Calculated properties

crystal & symmetry & case & theory & remark & result \\
\hline
a-HfO$_{2}$ functionalized with OH at 6.7 groups/nm² & - & Al atom (bonded to 3 Cl, and to O of the surface) of intact adsorbed AlCl3, coverage 0.84 per nm² & r2SCAN+rVV10 & one small patch, and a learned potential made the glass; a bond of the surface opens & length of the shortest aluminum–chlorine bond 2.13 Å; distance from Al to its farthest bonded Cl neighbor 2.18 Å; Al–O(surf) bond length 1.75 Å; height above the topmost non-hydrogen atom of the adsorbate-free surface -0.1 Å \\
Lu3Ni2Ge3 & Cmcm & r2SCAN structure, axes a < b < c & r2SCAN + SOC + Boltzmann transport with a constant mean free path & the same calculation in r2SCAN missed its lab check; so anisotropic that a polycrystal's value can lie far from the mean & 1/(e·abs(mean R$_{H}$)) at 295 K 1.22 ×10²² cm⁻³; Hall mobility at 295 K divided by the mean free path in nm 1.74 cm²/Vs \\
CH$_{3}$C(CH$_{3}$)NC(CH$_{3}$)O on Cu(111) & - & - & rev-vdW-DF2 & - & ΔE$_{ZPE}$,ads 0.02 eV; Bader charge on the adsorbate (net) -0.70 e; work-function difference between the surface with and without the adsorbate, one adsorbate per 0.9 nm² -0.95 eV; highest harmonic vibrational frequency of the adsorbate 3079 cm-1 \\
amorphous multicomponent oxide with In, Ga and Zn cations in a mole ratio of 3:2:1 & - & O atom (neighbours Ga at 1.92 Å (which has 4 O), In at 2.16 Å (5 O), In at 2.17 Å (6 O), In at 2.31 Å (5 O); 1.73 Å from the defect) at an O vacancy holding one H (charge -1; as H on metal; the missing O was bonded to 2 In and 2 Ga; nearest metals In at 2.0 Å, In at 2.3 Å, Ga at 2.3 Å, Ga at 2.3 Å and In at 2.9 Å) & DFT-r2SCAN & not checked against measurements; a learned potential made the glass; it may ionize in a larger cell; metals trap two of the electrons, and in HSE06 such forms are almost never as stable as charge +1; without the cell's charged background, about 0.2 eV higher per unit of positive charge; with the core hole its sign may differ & initial-state ΔBE(O 1s) vs. the O mean in the defect-free film 0.14 eV; initial-state chemical shift of the O 1s XPS binding energy from the same atom's defect-free value -0.52 eV \\
Langmuir–Hinshelwood step cyclo[CCH$_{2}$CH$_{2}$CHCHCH$_{2}$CH$_{2}$CH](a) + O(a) → cyclo[CCH$_{2}$CH$_{2}$CCHCH$_{2}$CH$_{2}$CH](a) + OH(a) over Ir(211) & - & - & RPBE//rev-vdW-DF2 & not checked against measurements & reaction energy relative to isolated adsorbed species, without coadsorbate interactions 0.02 eV \\
wurtzite aluminum nitride & - & N-on-Al antisite, charge -1, spin 1/2, about Cs symmetry, nucleus: Al with 4 N at 1.86 to 1.90 Å, 5.4 Å from the atom with the most spin, mean of 2 alike & PBEsol on HSE06 geometries & - & aluminum-27 nuclear quadrupole coupling eQV_zz/h 2.09 MHz; ∫(ρ↑ − ρ↓) dV over the atom's Voronoi cell 0.001 electrons \\
hydrogenated amorphous silicon carbon nitride (SiCN:H) with 39 at.% H (model composition Si$_{36}$N$_{22}$C$_{28}$H$_{54}$) & - & reaction Si-H + CH3OH → Si-OCH3 + H2 of one molecule with one Si-H bond, at one 1.49 Å bond picked as typical, with the attacked Si bonded to 1 H, 2 N and 1 C, and the leaving H to 1 Si & PBE0-D3(BJ) on r2SCAN+rVV10 geometries & barely checked against measurements; the glass is a bond-switching model; probably about 0.2 eV too low, to judge by coupled cluster on molecules & reaction barrier measured from the free molecule and the empty glass 1.52 eV; activation energy relative to the molecule's lowest-energy state next to the bond 2.08 eV \\
amorphous multicomponent oxide with In, Ga and Zn cations in a mole ratio of 3:1:2 & - & Zn atom (bonded to 4 O; 3.40 Å from the defect) at an O vacancy (charge 0; the missing O was bonded to 1 In and 3 Zn; nearest metals In at 1.7 Å, Zn at 2.0 Å, Zn at 2.3 Å, Zn at 2.5 Å and Zn at 3.4 Å) & HSE06 on r2SCAN geometries & such values missed their lab check; a learned potential made the glass; it may ionize in a larger cell & C_Q(⁶⁷Zn) 27.0 MHz \\
amorphous TiO$_{2}$ with 4.1 OH per 100 Å² of surface & - & reaction C4H10O3P* + H2 → BuPO3H2 + H* at a full inhibitor layer of butylphosphonic acid (bound by BuPO3H2 + OH* → PC4H10O3* + H2O; 3.4 per nm²), 1.46 nm² cell, gas at 10 Pa & transition-state theory on ωB97M-V//r2SCAN+rVV10 & r2SCAN+rVV10 missed its lab check on layers' densities and losses; a lower path may exist; no saddle was found; one patch of a glass that a learned potential made; the loss may only thin the layer & log10 of the net rate per site in s⁻¹ at 150 °C, ignoring competing reactions -28.8; log10 of the net rate per site in s⁻¹ at 250 °C, ignoring competing reactions -21.3; log10 of the net rate per site in s⁻¹ at 350 °C, ignoring competing reactions -16.2; log10 of the net rate per site in s⁻¹ at 450 °C, ignoring competing reactions -12.6 \\
reaction MoH2Cp2* → MoH2(cyclo[CCHCHCHCH])(Cp)* + H* on Mo(110) precovered with 11.4 NH per nm² & - & 1.75 nm² cell & harmonic transition-state theory on optB88-vdW//rev-vdW-DF2 & the same calculation in rev-vdW-DF2 missed its lab check on clean surfaces' barriers; the layer rearranges into a higher form than its reference, and a lower one may exist; the barrier may be too low, as DFT didn't follow the whole path; may be too fast, as any rise to the separated fragments isn't counted & log₁₀ of the reaction probability per gas-surface collision at 300 °C, without blocking by the layer -9.9 \\
beta-Si3N4 & P63/m & Ge on Si's site next to a vacancy of N, charge -1, on the N site with 3 Si at 1.73 to 1.74 Å & DFT-r2SCAN & the vacancy's electrons may be shared out unevenly & mean Bader charge per atom for 2 N atoms lying 3.0 Å from the defect center -2.32 e; Q_Si (Bader, single atom at r = 3.0 Å from the defect centre) 3.10 e; Q_N (Bader, single atom at r = 3.1 Å from the defect centre) -2.31 e; Q_Si (Bader, single atom at r = 3.2 Å from the defect centre) 3.11 e; Q_N (Bader, single atom at r = 3.5 Å from the defect centre) -2.32 e; Q_Si (Bader, single atom at r = 3.8 Å from the defect centre) 3.12 e \\
am-Ga$_{2}$O$_{3}$ & - & O atom (bonded to 3 Ga at 1.84 to 1.90 Å), defect-free, quenched sample 4 & LAK on r2SCAN geometries & such values missed their lab check; a learned potential made the glass & C_Q(¹⁷O) 5.84 MHz \\
bare ($\bar{1}$11) surface of monoclinic ZrO$_{2}$ & - & surface Zr atom (bonded to H and 6 O; 0.8 Å below the adsorbate-free surface's top heavy atom) beside reacted SiH4 (split into SiH3 (on O) and H (on Zr)), coverage 0.75 per nm² & r2SCAN ΔSCF on r2SCAN+rVV10 geometries & its lab check passed, but had no case like this; its calibration, in a metal, may not carry over; other products may be lower; less sure for a transition metal in a compound & E$_{B}$(Zr 3d5/2) (adsorbate-free surface E$_{vac}$ = 0, calibrated to one experimental line) 186.20 eV \\
the gas-phase ion-pair formation e⁻ + ZnH(OtBu) → ZnH⁻ + OtBu⁺ (rearranged) + e⁻ & - & - & ωB97M-V//ωB97X-D3(BJ) & not checked against measurements; unsure, as CCSD(T) disagrees & thermochemical threshold at 0 K 8.81 eV \\
gas-phase dissociation RuCp(allyl)(CO) → Ru(allyl)(CO) + Cp & - & - & ωB97M-V//ωB97X-D3(BJ) & not checked against measurements & BDE(0 K) 4.29 eV \\
single Cu atom on freestanding 1H-MoSe$_{2}$ monolayer with one Se vacancy in the top Se layer & - & - & HSE06+rVV10 on r2SCAN+rVV10 geometries & the same calculation in r2SCAN+rVV10 missed its lab check & binding strength at the deepest site, measured from the isolated atom (positive if bound) 3.22 eV; transition-state energy for penetration relative to the free atom 0.28 eV; most favourable site energy, adatom on the perfect sheet taken as zero -1.95 eV; relative energy of the pass-through transition state (zero: adatom on pristine sheet) 1.54 eV \\
amorphous InGaZnO4 & - & O atom (bonded to 2 Ga and 1 Zn; 3.58 Å from the defect) at interstitial H (charge -1; as H on metal; nearest metals In at 1.7 Å, Ga at 1.9 Å, Ga at 2.9 Å, In at 3.4 Å and In at 3.5 Å) & HSE06 on r2SCAN geometries & such values missed their lab check; a learned potential made the glass; usually not the lowest form at this charge & C_Q(¹⁷O) 5.92 MHz \\
tetragonal copper dialuminide & I4/mcm & Cr incorporated on the Al sublattice, rich limits set by the pure elements or spontaneous vacancies, ignoring other compounds & DFT-r2SCAN & not checked against measurements & defect formation energy of dissolved Cr, Cu-rich chemical potentials, bulk Cr reference 0.26 eV; defect formation energy of dissolved Cr, Al-rich chemical potentials, bulk Cr reference 0.50 eV \\
isolated system of one neutral rhenium atom and one neutral gold atom & - & lowest electronic state found, relative to the separate atoms & scalar-relativistic MP2 & not checked against measurements; lacks spin-orbit coupling, which matters here; less sure, as one determinant describes the pair poorly & interaction energy ΔE$_{int}$ at 1.8 Å 7.725 eV \\
the reaction SiH2Cl2* → SiH2Cl* + Cl* on Si-terminated tetragonal WSi2(112) & - & - & optB88-vdW//rev-vdW-DF2 & not checked against measurements & reaction energy relative to isolated adsorbed species, without coadsorbate interactions -1.26 eV \\
shorted SrRuO$_{3}$(001)/PbTiO$_{3}$(001)/SrRuO$_{3}$(001) MFM stack (tetragonal P4mm ferroelectric, RuO$_{2}$ electrode termination) & - & 17 cation planes thick, ending in PbO, at -3% biaxial strain, cubic perovskite SrRuO3 strained to fit the film, abrupt single-domain model, planes counted from the interface that the polarization points away from & r2SCAN+rVV10 & not checked against measurements & electronic density of states D(E$_{F}$) in cation layer 13 0.00017 per eV per cation; electronic density of states D(E$_{F}$) in cation layer 14 0.0042 per eV per cation; electronic density of states D(E$_{F}$) in cation layer 15 0.0044 per eV per cation; electronic density of states D(E$_{F}$) in cation layer 16 0.27 per eV per cation; electronic density of states D(E$_{F}$) in cation layer 17 0.13 per eV per cation \\
gaseous AsO2(OH) & - & name: hydroxodioxoarsenic & binary-encounter-Bethe (BEB) theory on Hartree-Fock orbitals with an ωB97M-V threshold & not checked against measurements & total ionisation cross section σ$_{ion}$ for 15 eV electrons 0.245 Å²; total ionisation cross section σ$_{ion}$ for 20 eV electrons 1.39 Å²; total ionisation cross section σ$_{ion}$ for 30 eV electrons 3.59 Å²; total ionisation cross section σ$_{ion}$ for 50 eV electrons 5.80 Å²; total ionisation cross section σ$_{ion}$ for 70 eV electrons 6.61 Å²; total ionisation cross section σ$_{ion}$ for 100 eV electrons 6.84 Å² \\
a free-standing (111) film of 5 cation layers cut from polar orthorhombic (Pca21) Hf0.5Zr0.5O2 & - & polar axis c, Hf and Zr in alternate planes, with 1 × (F⁻ added on the positive face and H⁺ added on the negative face) per 45 Å² cell & r2SCAN+rVV10 & not checked against measurements & average Bader charge on the cations of cation plane 1, counting from the surface with positive polarization charge 2.66 e; average Bader charge on the cations of cation plane 2, counting from the surface with positive polarization charge 2.67 e; average Bader charge on the cations of cation plane 3, counting from the surface with positive polarization charge 2.67 e; average Bader charge on the cations of cation plane 4, counting from the surface with positive polarization charge 2.68 e; average Bader charge on the cations of cation plane 5, counting from the surface with positive polarization charge 2.65 e \\
4H-silicon carbide & - & Be incorporated on the C sublattice, on the quasi-cubic site of C, net spin 1 μB at charge +3 and 0 μB at charge +2 & HISS & it has rearranged away from the named sites; a lower electronic state was found; such values missed their lab check & E$_{rel}$ (q = +3, from the q = +2 geometry) 0.75 eV; dimensionless Huang–Rhys coupling constant S for the defect relaxing in charge state +3 from its charge +2 geometry 24; effective harmonic phonon energy of the q = +3 potential energy curve in the +3/+2 configuration coordinate diagram 29 meV; E$_{rel}$ (q = +2, from the q = +3 geometry) 0.84 eV; dimensionless Huang–Rhys coupling constant S for the defect relaxing in charge state +2 from its charge +3 geometry 19; effective harmonic phonon energy of the q = +2 potential energy curve in the +3/+2 configuration coordinate diagram 42 meV \\
gaseous TaMe & - & - & ωB97M-V//PBE0-D3(BJ) & - & ground-state spin multiplicity 3 \\
gaseous HCOCl⁻ & - & doublet, in loosely held pieces, anion of: formyl chloride & ωB97X-D3(BJ) & - & Hirshfeld spin population ρ$_{spin}$(H) 0.10; Hirshfeld spin population ρ$_{spin}$(Cl) 0.04 \\
amorphous multicomponent oxide with In, Ga and Zn cations in a mole ratio of 3:1:1 & - & Ga atom (bonded to 4 O at 1.84 to 1.89 Å), defect-free, quenched sample 3 & HSE06 on r2SCAN geometries & such values missed their lab check; a learned potential made the glass & nuclear quadrupole coupling constant C_Q of ⁷¹Ga 14.7 MHz \\
VOCl$_{3}$ adsorbed on hydroxylated α-Al$_{2}$O$_{3}$(0001) with 15.3 × 10¹⁴ bridging OH per cm² & - & coverage 0.73 per nm², intact & r2SCAN+rVV10 & - & E$_{def}$(surface) 0.01 eV; deformation energy of the adsorbate 0.04 eV; interaction energy of adsorbate and substrate frozen in their adsorbed geometries -0.57 eV; E$_{ads}$,nl (nonlocal dispersion part of the adsorption energy) -0.31 eV; zero-point vibrational energy difference upon adsorption 0.01 eV; highest harmonic wavenumber of the adsorbate 1091 cm-1 \\
wurtzite GaN doped with 16.7% Y on the cation sites & - & (0001) film at +3% biaxial strain, one quasi-random Ga40Y8N48 cell & r2SCAN+rVV10 & - & crystal density 5.687 g/cm3; effective polar phonon frequency normal to the c axis 478 cm-1; effective polar phonon frequency along c 427 cm-1 \\
neutral aqueous hydrolysis of TaO(OH)$_{2}$–OTaO(OH)$_{2}$ (a cluster mimicking Ta$_{2}$O$_{5}$) at the Ta–O bond & - & 3 further explicit waters, in pure water, hydrolysis & PBE0-D3(BJ)/SMD//B3LYP-D4 & this method missed its lab check; the metal has fewer neighbors than in many solids, so may react far more easily than its film; the metal may hold too few waters; ωB97M-V's barriers on metals are below measured ones; forms with a further bridge, which can be much lower, were left out & overall free-energy barrier ΔG‡ (25 °C, largest climb from the reactants or any earlier minimum) 57.0 kJ/mol; log10 of the pseudo-first-order Eyring rate constant per bond in s⁻¹ at 25 °C in pure water 2.8 \\
bixbyite In2O3 & Ia-3 & Sc on In's site, charge +1, spin 1/2, on the In site with 6 O at a mean 2.19 Å, about C1 symmetry, nucleus: In with 6 O at 2.14 to 2.35 Å, 2.35 Å from the atom with the most spin, mean of 2 alike & DFT-HSE06 & - & e²Qq/h of ¹¹⁵In 179 MHz; asymmetry of the EFG tensor 0.40; ∫(ρ↑ − ρ↓) dV over the atom's Voronoi cell -0.002 electrons; s-orbital spin population in the atom's PAW sphere -0.002 electrons; spin-up minus spin-down p occupation in the atom's PAW sphere -0.002 electrons; d-orbital spin population in the atom's PAW sphere 0.001 electrons \\
gas-phase silylation Mo((CH3)3CN)2(N(CH3)2)2 + Si2H6 → Mo((CH3)3CN)2(N(CH3)2)(SiH3) + SiH3N(CH3)2 & - & - & r2SCAN-D4//ωB97X-D3(BJ) & not checked against measurements & enthalpy change of the reaction at 298 K -7.4 kJ/mol \\